First-principles data

We ran r2SCAN + T-matrix and Boltzmann transport on Au<sub>Si</sub> in 4H-SiC (#186) (4H polytype, hexagonal silicon site, q = -1, 2 unpaired spins, without phonon-carrier scattering, orientation-averaged) (remark: this method missed its lab check on dopants that give free carriers; the defect's scattering is probably a little low; leaves out scattering by the defect's spin or reorientation; rough, as it's largely extrapolated to long waves; the force constants are rough; sensitive to a small gap between the defect's levels) and found that its 300 K lattice thermal conductivity at a defect density of 1E21 cm-3 is 20.7 W/mK.

When Si on Hf's site in monoclinic HfO2 (P21/c) (neutral, Si relaxed off the site, 1e20 defects/cm³, axes a < b < c) is calculated with r2SCAN + T-matrix and Boltzmann transport (remark: this method missed its lab check; the host's anharmonic force constants fit less well than usual), the a-axis phonon thermal conductivity at 300 K is 9.82 W/mK, the phonon thermal conductivity in the b direction at 300 K is 10.7 W/mK and the lattice thermal conductivity κ<sub>L</sub> along c* at 300 K is 8.55 W/mK.

When Si<sub>B</sub> in cubic BAs (1E20 defects/cc, defect charge +1, free-carrier scattering off) is calculated with PBEsol (partly with r2SCAN force constants) + T-matrix and Boltzmann transport (remark: the same calculation in r2SCAN missed its lab check on dopants that give free carriers), the lattice thermal conductivity at 300 K with a boundary scattering length of 20 nm is 20.6 W/mK, the lattice thermal conductivity at 300 K with a boundary scattering length of 100 nm is 65.8 W/mK and the lattice thermal conductivity at 300 K with a boundary scattering length of 1000 nm is 171 W/mK.

When Ni<sub>i</sub> in 2H-AlN (charge state 0, defect concentration 1×10²⁰ cm⁻³, orientational average) is calculated with PBEsol (partly with r2SCAN force constants) + T-matrix and Boltzmann transport (remark: the same calculation in r2SCAN missed its lab check), the κ<sub>lat</sub> at 300 K with defect-induced IFC changes alone (defect mass set to zero) is 197 W/mK.

We ran HSE06 (partly with r2SCAN force constants) + T-matrix and Boltzmann transport on Mo on Ga's site in zinc-blende GaAs (F-43m) (charge -1, no free-carrier scattering, 1e20 defects/cm³) (remark: the same calculation in r2SCAN missed its lab check on dopants that give free carriers; the change in the bonds probably reaches beyond the atoms calculated; from a small supercell, whose images affect the defect strongly) and found that its phonon thermal conductivity at 300 K with the defect's mass mismatch but unchanged force constants is 43.1 W/mK.

We ran HSE06 (partly with r2SCAN force constants) + T-matrix and Boltzmann transport on Sb on Ge's site in zinc-blende GeSi (F-43m) (ordered model, charge +1, no free-carrier scattering, 1e20 defects/cm³) (remark: the same calculation in r2SCAN missed its lab check on dopants that give free carriers; the real, disordered material conducts heat much less well) and found that its lattice thermal conductivity at 300 K with a boundary scattering length of 20 nm is 9.21 W/mK, its lattice thermal conductivity at 300 K with a boundary scattering length of 100 nm is 21.6 W/mK and its lattice thermal conductivity at 300 K with a boundary scattering length of 1000 nm is 44.3 W/mK.

When W<sub>C</sub> in diamond (C) (net charge +1, 1 unpaired e⁻, 1E20 defects/cc, free-carrier scattering omitted) is calculated with HSE06 (partly with r2SCAN force constants) + T-matrix and Boltzmann transport (remark: the same calculation in r2SCAN missed its lab check on dopants that give free carriers; leaves out scattering by the defect's spin or reorientation; rough, as its electronic state depends on the k-points; the force constants are rough), the lattice thermal conductivity at 300 K with a boundary scattering length of 20 nm is 59.7 W/mK, the lattice thermal conductivity at 300 K with a boundary scattering length of 100 nm is 147 W/mK and the lattice thermal conductivity at 300 K with a boundary scattering length of 1000 nm is 247 W/mK.

We ran HSE06 (partly with r2SCAN force constants) + T-matrix and Boltzmann transport on H<sub>P</sub> in zinc blende AlP (charge state +2, off-center H, free-carrier scattering neglected, defect concentration 1×10²⁰ cm⁻³) (remark: the same calculation in r2SCAN missed its lab check on dopants that give free carriers; the defect's scattering is probably a little low) and found that its lattice thermal conductivity at 300 K with a boundary scattering length of 20 nm is 9.37 W/mK, its lattice thermal conductivity at 300 K with a boundary scattering length of 100 nm is 16.5 W/mK and its lattice thermal conductivity at 300 K with a boundary scattering length of 1000 nm is 26.1 W/mK.

We ran HSE06 (partly with r2SCAN force constants) + T-matrix and Boltzmann transport on Zr<sub>Ga</sub> in zinc blende GaP (#216) (1E20 defects/cc, defect charge +1, free-carrier scattering off) (remark: the same calculation in r2SCAN missed its lab check on dopants that give free carriers; the defect's scattering is probably a little low; from a small supercell, whose images affect the defect strongly) and found that its lattice thermal conductivity at 300 K with defect scattering from force-constant changes only is 43.0 W/mK.

When B<sub>i</sub> in periclase (MgO) (1E20 defects/cc, defect charge +3, free-carrier scattering off) is calculated with PBEsol (partly with r2SCAN force constants) + T-matrix and Boltzmann transport (remark: the same calculation in r2SCAN missed its lab check on dopants that give free carriers; the defect's scattering is probably a little low), the lattice thermal conductivity at 300 K with a boundary scattering length of 20 nm is 14.1 W/mK, the lattice thermal conductivity at 300 K with a boundary scattering length of 100 nm is 20.7 W/mK and the lattice thermal conductivity at 300 K with a boundary scattering length of 1000 nm is 27.6 W/mK.

We ran PBEsol (partly with r2SCAN force constants) + T-matrix and Boltzmann transport on Co<sub>Al</sub> in corundum (Al<sub>2</sub>O<sub>3</sub>) (neutral charge state, isotropic average) (remark: the same calculation in r2SCAN missed its lab check) and found that its phonon thermal conductivity at 300 K and a defect density of 1 × 10¹⁷ cm⁻³ is 36.5 W/mK, its lattice thermal conductivity at 300 K for a defect concentration of 1 × 10¹⁸ cm⁻³ is 36.4 W/mK, its phonon thermal conductivity at 300 K and a defect density of 1 × 10¹⁹ cm⁻³ is 36.2 W/mK, its κ<sub>L</sub> at 300 K with 1 × 10²⁰ defects/cm³ is 33.9 W/mK and its 300 K lattice thermal conductivity at a defect density of 1E21 cm-3 is 24.1 W/mK.

We ran HSE06 (partly with r2SCAN force constants) + T-matrix and Boltzmann transport on Nb<sub>Ga</sub> in β-Ga<sub>2</sub>O<sub>3</sub> (Ga_oct site, charge state +2, n<sub>def</sub> = 1 × 10²⁰ cm⁻³, scattering by free carriers not included, isotropic average) (remark: the same calculation in r2SCAN missed its lab check on dopants that give free carriers; the defect's scattering is probably a little low) and found that its lattice thermal conductivity at 300 K with a boundary scattering length of 20 nm is 4.87 W/mK, its lattice thermal conductivity at 300 K with a boundary scattering length of 100 nm is 7.41 W/mK and its lattice thermal conductivity at 300 K with a boundary scattering length of 1000 nm is 11.0 W/mK.